Simulation summary

Formula; System; Functional; Remark; Reactive adsorption energy from the gas (negative if exothermic) [eV]
InCl3 adsorbed on bare NiSi(010), in the setting Pnma, whose b is the shortest axis; coverage 0.89 per nm², reacted: split into In (on Ni) and 3 × Cl (on Si), 3 In-Cl bonds opened; vdW-DF2; "not checked against measurements; the thin slab distorts; counts from the monomer, though the vapour can be largely dimers; the surface is metastable, as it has a lower form; other products may be lower"; -3.10
WOCl4 adsorbate on a bare silicon (100) substrate, p(2×2) buckled-dimer surface; coverage 0.85 per nm², reacted: split into WOCl2 (on Si) and 2 × Cl (on Si), 2 W-Cl bonds opened; ωB97M-V//r²SCAN+rVV10; "the same calculation in r2SCAN+rVV10 missed its lab check; other products may be lower"; -4.99
NF3 adsorbed on amorphous SiO2 with 4.1 Si-CH3 per nm²; coverage 0.69 per nm², reacted: split into CH3NF2 (with CH3 from the surface, unbound) and F (on Si), 1 F-N bond opened; HSE06-D3//r²SCAN+rVV10; "not checked against measurements; one small patch, and a learned potential made the glass; other products may be lower"; -3.37
SiH3(NEt2) adsorbed on bare CoSi2(111), ending in a Si-Co-Si trilayer; coverage 0.91 per nm², reacted: split into SiC4H12N (on Co and Si) and H (on Co and Si), 1 Si-H bond opened; r²SCAN+rVV10; "not checked against measurements; other products may be lower"; -2.80
SiH2(NHtBu)2 adsorbed on bare monoclinic HfO2(-111); coverage 0.76 per nm², reacted: split into SiC4H12N (on Hf and O) and C4H10N (on Hf), 1 Si-N bond opened; HSE06-D3//r²SCAN+rVV10; "not checked against measurements; other products may be lower"; -2.88
H adatom on Cl-terminated Ge(111) (one Cl per top-layer Ge atom); coverage 0.80 per nm², reacted: HCl (with Cl from the surface, unbound); rev-vdW-DF2//r²SCAN+rVV10; "not checked against measurements; other products may be lower"; -1.42
HfCp2Me2 adsorbed on bare Cu2O(111); coverage 0.81 per nm², reacted: split into HfC11H13 (on Cu and O) and CH3 (on Cu), 1 Hf-C bond opened; HSE06-D3//r²SCAN+rVV10; "not checked against measurements; the surface is metastable, as it has a lower form; other products may be lower"; -3.25
AlMe3 adsorbed on hydroxylated wurtzite ZnO(0001), with 5.6 bridging OH per nm²; coverage 0.92 per nm², reacted: split into AlC2H6 (on O) and CH3 (on Zn), 1 Al-C bond opened; rev-vdW-DF2//r²SCAN+rVV10; "not checked against measurements; the slab has an unscreened polarization field; counts from the monomer, though the vapour can be largely dimers; other products may be lower"; -3.03